## SrGa4O7 (space group C2/c), Hg substituting for Ga (site 1 of 2), 1 in 8
r2SCAN results
length of lattice vector a: 13.67 Å
cell parameter along the b axis: 9.331 Å
cell parameter along the c axis: 5.730 Å
mean distance between the dopant and its 4 nearest neighbours: 2.189 Å
atomic volume change ΔΩ/Ω0: 2.138 %

## γ-Ag₃SI, As_S, 1-in-7 replacement
r2SCAN results
length of lattice vector a: 6.975 Å
cell parameter along the c axis: 8.426 Å
mean distance between the dopant and its 6 nearest neighbours: 2.611 Å
atomic volume change ΔΩ/Ω0: 0.173 %

## Zr₃W₃Al₂C₄ (space group P-3m1)
r2SCAN results
length of lattice vector a: 3.139 Å
cell parameter along the c axis: 19.32 Å

## Pd₂Ga (space group P-1)
r2SCAN results
length of lattice vector a: 3.874 Å
cell parameter along the b axis: 4.631 Å
cell parameter along the c axis: 5.485 Å
mass density: 10.63 g/cm³
average nearest-neighbor distance ⟨dNN⟩: 2.569 Å
average nearest-neighbor distance around Ga (CN = 12): 2.798 Å